Simulation summary

formula & space group & method & remark & enthalpy of formation [eV per atom] \\
\hline
AlGaInAs$_3$ & Cm & PW91 & doubtful: it includes the strain energy of another functional's geometry & -0.36 \\
Sb2TeSe & P3m1 & LDA & doubtful: it includes the strain energy of another functional's geometry & -0.15 \\
ordered In$_{0.5}$Ga$_{0.5}$S & P$\bar{6}$m2 & r2SCAN & doubtful: it includes the strain energy of another functional's geometry & -0.71 \\
WTi$_2$Hf$_3$N$_6$ & Pm & PBEsol & - & -1.66 \\
Y$_2$MgC$_2$ & P$\bar{6}$m2 & rev-vdW-DF2 & doubtful: it includes the strain energy of another functional's geometry & 0.11 \\
GaSbAs$_2$ & R3m & PBEsol & - & 0.10 \\
Ti2VWMn4 & R-3m & PET-OMat-S (machine-learned potential) & - & -0.30 \\
ordered AlP$_{0.25}$Sb$_{0.75}$ & Cmmm & r2SCAN & - & 0.25 \\
ordered MoS$_{1.5}$Se$_{0.5}$ & P3m1 & LDA & doubtful: it includes the strain energy of another functional's geometry & -0.99 \\
AlCuCo$_2$ & P$\bar{6}$m2 & MACE-MPA-0 (machine-learned potential) & - & -0.02 \\
Co$_3$Fe$_4$ & R3 & PBEsol & doubtful: it includes the strain energy of another functional's geometry & 0.09 \\
AlGa$_2$AsSb$_2$ & P3m1 & PBEsol & doubtful: it includes the strain energy of another functional's geometry & -0.16 \\